A neutral missing Mo atom (next to 4 Se and 2 Te) in WMo₃Se₇Te (Pm) (24-atom cell, from the pure elements) was studied in r²SCAN (remark: doubtful: it includes the strain energy of another functional's geometry), where its E_f equals 4.4 eV.
Within r²SCAN, a neutral missing Al atom (next to 4 As) in GaAl₃PAs₃ (P3m1) (32-atom cell, from the pure elements) (remark: doubtful) is found to have an E_f of 4.2 eV.